- Cd-doped rock-salt MgO (1 Cd replacing Mg in 16 formula units), Im3̄m at zero stress, pc axes ordered a ≤ b ≤ c: r²SCAN+rVV10 (remark: this method missed its lab check) soft-mode frequency along a 343 cm-1, soft-mode frequency along b 343 cm-1, soft-mode frequency along c 343 cm-1, soft-mode share of the ionic permittivity along a 0.34, soft-mode share of the ionic permittivity along b 0.34, soft-mode share of the ionic permittivity along c 0.34
- halite-structure MgO with 2 Ga at Mg sites plus 1 Mg vacancy, 16 formula units per cell, minimum-energy configuration among those sampled, fully optimized, I4/mmm symmetry, a ≤ b ≤ c in pseudocubic notation: LDA (remark: the same calculation in r2SCAN+rVV10 missed its lab check) soft-mode frequency along a 366 cm-1, soft-mode frequency along b 366 cm-1, soft-mode frequency along c 163 cm-1, soft-mode share of the ionic permittivity along a 0.14, soft-mode share of the ionic permittivity along b 0.14, soft-mode share of the ionic permittivity along c 0.33
- PbTiO3 perovskite, (111) film at +2% biaxial strain, space group Cm, pseudocubic axes a ≤ b ≤ c: r²SCAN+rVV10 (remark: this method missed its lab check; the cell is polar, so this may be a frozen ferroelectric's response; r2SCAN+rVV10 missed a lab check of how strain shifts anatase's soft mode) soft-mode frequency along a 54 cm-1, soft-mode frequency along b 54 cm-1, soft-mode frequency along c 78 cm-1, soft-mode share of the ionic permittivity along a 0.61, soft-mode share of the ionic permittivity along b 0.61, soft-mode share of the ionic permittivity along c 0.45
- Zr-site-substituted SrZrO3 in the perovskite structure (4 Hf per 8 f.u.), one quasi-random supercell, stress: none, space group: P-1, pseudocubic axes: a ≤ b ≤ c: LDA (remark: the same calculation in r2SCAN+rVV10 missed its lab check) soft-mode frequency along a 202 cm-1, soft-mode frequency along b 149 cm-1, soft-mode frequency along c 205 cm-1, soft-mode share of the ionic permittivity along a 0.23, soft-mode share of the ionic permittivity along b 0.12, soft-mode share of the ionic permittivity along c 0.12
- Ca5Sn4O13 in the Ruddlesden-Popper structure, Cmc2_1 (No. 36), relaxed to zero stress, a ≤ b along the ideal RP parent axes: r²SCAN+rVV10 (remark: this method missed its lab check) soft-mode frequency along a 194 cm-1, soft-mode frequency along b 194 cm-1, soft-mode frequency along c 111 cm-1, soft-mode share of the ionic permittivity along a 0.12, soft-mode share of the ionic permittivity along b 0.12, soft-mode share of the ionic permittivity along c 0.15
- CaTiO3 (perovskite, 8 f.u.) with 1 La-for-Ca and 1 Na-for-Ca substitutions, most stable of the arrangements considered, mechanically free, symmetry Pm, pseudocubic a, b, c from shortest to longest: LDA (remark: the same calculation in r2SCAN+rVV10 missed its lab check; the perovskite cell's tilts and polarity may come from its cation order; the cell is polar, so this may be a frozen ferroelectric's response) soft-mode frequency along a 88 cm-1, soft-mode frequency along b 106 cm-1, soft-mode frequency along c 106 cm-1, soft-mode share of the ionic permittivity along a 0.43, soft-mode share of the ionic permittivity along b 0.21, soft-mode share of the ionic permittivity along c 0.15
- BaTiO3 perovskite (1 In replacing Ti, 1 H interstitial, 8-f.u. cell), lowest-energy config. found, stress = 0, SG P1, pseudocubic a ≤ b ≤ c: LDA (remark: the same calculation in r2SCAN+rVV10 missed its lab check; the cell is polar, so this may be a frozen ferroelectric's response) soft-mode frequency along a 89 cm-1, soft-mode frequency along b 137 cm-1, soft-mode frequency along c 166 cm-1, soft-mode share of the ionic permittivity along a 0.35, soft-mode share of the ionic permittivity along b 0.19, soft-mode share of the ionic permittivity along c 0.15
- perovskite BaTiO3 with 4 La for Ba and 4 Al for Ti in 8 formula units, one quasi-random cell, stress-free, space group Cc, pseudocubic axes a ≤ b ≤ c: LDA (remark: the same calculation in r2SCAN+rVV10 missed its lab check) soft-mode frequency along a 161 cm-1, soft-mode frequency along b 161 cm-1, soft-mode frequency along c 49 cm-1, soft-mode share of the ionic permittivity along a 0.16, soft-mode share of the ionic permittivity along b 0.16, soft-mode share of the ionic permittivity along c 0.26
- TiO2 in the rutile structure with Er on 1 of the Ti sites and H on 1 of the interstitial sites in 16 formula units, lowest in energy of the arrangements tried, relaxed to σij = 0, P1 space group, indexed on the ideal rutile cell with a ≤ b: GGA-PBEsol (remark: the same calculation in r2SCAN+rVV10 missed its lab check; the rutile cell can't hold a distortion that may lower it; the cell is polar, so this may be a frozen ferroelectric's response; undoped rutile TiO2 comes out much too soft) soft-mode frequency along a 39 cm-1, soft-mode frequency along b 48 cm-1, soft-mode frequency along c 63 cm-1, soft-mode share of the ionic permittivity along a 0.16, soft-mode share of the ionic permittivity along b 0.37, soft-mode share of the ionic permittivity along c 0.30
- (111) BaTiO3/CaTiO3 perovskite SL, repeat unit of 3 then 1 cation planes, zero applied stress, P1 symmetry, axes a ≤ b ≤ c of the pseudocubic cell: GGA-PBEsol (remark: the same calculation in r2SCAN+rVV10 missed its lab check; the cell is polar, so this may be a frozen ferroelectric's response) soft-mode frequency along a 81 cm-1, soft-mode frequency along b 120 cm-1, soft-mode frequency along c 167 cm-1, soft-mode share of the ionic permittivity along a 0.46, soft-mode share of the ionic permittivity along b 0.13, soft-mode share of the ionic permittivity along c 0.24
- perovskite BaZrO3 with 1 Zr vacancy and 2 O vacancies in 8 formula units, lowest arrangement found, stress-free, space group Pm, pseudocubic axes a ≤ b ≤ c: LDA (remark: the same calculation in r2SCAN+rVV10 missed its lab check; the cell is polar, so this may be a frozen ferroelectric's response) soft-mode frequency along a 53 cm-1, soft-mode frequency along b 47 cm-1, soft-mode frequency along c 199 cm-1, soft-mode share of the ionic permittivity along a 0.40, soft-mode share of the ionic permittivity along b 0.33, soft-mode share of the ionic permittivity along c 0.40
- Zr-site-substituted SrZrO3 in the perovskite structure (2 Hf per 8 f.u.), one quasi-random supercell, stress: none, space group: P21/m, pseudocubic axes: a ≤ b ≤ c: LDA (remark: the same calculation in r2SCAN+rVV10 missed its lab check) soft-mode frequency along a 110 cm-1, soft-mode frequency along b 151 cm-1, soft-mode frequency along c 151 cm-1, soft-mode share of the ionic permittivity along a 0.13, soft-mode share of the ionic permittivity along b 0.13, soft-mode share of the ionic permittivity along c 0.11
- CaTiO3 (perovskite, 8 f.u.) with 1 La-for-Ca and 1 Li-for-Ca substitutions, most stable of the arrangements considered, mechanically free, symmetry Pm, pseudocubic a, b, c from shortest to longest: r²SCAN+rVV10 (remark: this method missed its lab check; the perovskite cell's tilts and polarity may come from its cation order; the cell is polar, so this may be a frozen ferroelectric's response) soft-mode frequency along a 101 cm-1, soft-mode frequency along b 104 cm-1, soft-mode frequency along c 213 cm-1, soft-mode share of the ionic permittivity along a 0.27, soft-mode share of the ionic permittivity along b 0.18, soft-mode share of the ionic permittivity along c 0.21
- La/K co-doped perovskite SrHfO3 (1 La_Sr + 1 K_Sr per 8 f.u.), most stable of the arrangements considered, mechanically free, symmetry Pm, pseudocubic a, b, c from shortest to longest: r²SCAN+rVV10 (remark: this method missed its lab check) soft-mode frequency along a 205 cm-1, soft-mode frequency along b 217 cm-1, soft-mode frequency along c 217 cm-1, soft-mode share of the ionic permittivity along a 0.28, soft-mode share of the ionic permittivity along b 0.09, soft-mode share of the ionic permittivity along c 0.18
- BaTiO3 in the perovskite structure with 1 Sr and 1 Hf substituting for Ba and Ti, respectively, per 8 f.u., one quasi-random supercell, stress: none, space group: R3m, pseudocubic axes: a ≤ b ≤ c: LDA (remark: the same calculation in r2SCAN+rVV10 missed its lab check; the cell is polar, so this may be a frozen ferroelectric's response) soft-mode frequency along a 162 cm-1, soft-mode frequency along b 162 cm-1, soft-mode frequency along c 162 cm-1, soft-mode share of the ionic permittivity along a 0.27, soft-mode share of the ionic permittivity along b 0.27, soft-mode share of the ionic permittivity along c 0.27
- 8-formula-unit perovskite BaZrO3 cell containing 2 Er in place of Zr and 1 vacant O site, lowest-energy supercell configuration found, free of stress, orthorhombic Pmm2, pseudocubic cell edges a ≤ b ≤ c: GGA-PBEsol (remark: the same calculation in r2SCAN+rVV10 missed its lab check; the cell is polar, so this may be a frozen ferroelectric's response) soft-mode frequency along a 73 cm-1, soft-mode frequency along b 78 cm-1, soft-mode frequency along c 129 cm-1, soft-mode share of the ionic permittivity along a 0.13, soft-mode share of the ionic permittivity along b 0.12, soft-mode share of the ionic permittivity along c 0.15
- Ruddlesden-Popper Ca5Zr4O13, stress-free, space group Cmc21, the ideal Ruddlesden-Popper cell's axes a ≤ b: LDA (remark: the same calculation in r2SCAN+rVV10 missed its lab check) soft-mode frequency along a 209 cm-1, soft-mode frequency along b 209 cm-1, soft-mode frequency along c 98 cm-1, soft-mode share of the ionic permittivity along a 0.11, soft-mode share of the ionic permittivity along b 0.11, soft-mode share of the ionic permittivity along c 0.29
- perovskite BaTiO3 where K substitutes for 1 Ba and Nb substitutes for 1 Ti, per 8 formula units, solid solution modeled by a single SQS, zero applied stress, Cm space group, a ≤ b ≤ c in pseudocubic notation: r²SCAN+rVV10 (remark: this method missed its lab check; the cell is polar, so this may be a frozen ferroelectric's response) soft-mode frequency along a 125 cm-1, soft-mode frequency along b 125 cm-1, soft-mode frequency along c 175 cm-1, soft-mode share of the ionic permittivity along a 0.16, soft-mode share of the ionic permittivity along b 0.16, soft-mode share of the ionic permittivity along c 0.17
- NaTaO3 perovskite, (110) thin film at a biaxial misfit strain of -2%, Pnma symmetry, a ≤ b in pseudocubic notation: LDA (remark: the same calculation in r2SCAN+rVV10 missed its lab check; r2SCAN+rVV10 missed a lab check of how strain shifts anatase's soft mode; the soft mode is very sensitive to the pseudopotentials) soft-mode frequency along a 101 cm-1, soft-mode frequency along b 101 cm-1, soft-mode frequency along c 155 cm-1, soft-mode share of the ionic permittivity along a 0.55, soft-mode share of the ionic permittivity along b 0.55, soft-mode share of the ionic permittivity along c 0.81